crystal	case	method	remark	r(Si-Si) [Å]	minimum Si–Ge bond length [Å]	maximum Si–Ge bond length [Å]	length of the Si-Cl bond to the adsorbed species [Å]
uncovered (100) face of Si0.5Ge0.5, reconstructed into asymmetric dimers with primitive (2×2) periodicity	surface Si atom (bonded to Si and 2 Ge, and to Cl of the adsorbate; 0.6 Å below the adsorbate-free surface's top heavy atom) beside intact adsorbed Si2Cl6, coverage 0.82 per nm²	r2SCAN+rVV10	one random arrangement of the alloy; at best metastable, as a reacted form is lower	2.35	2.39	2.51	2.26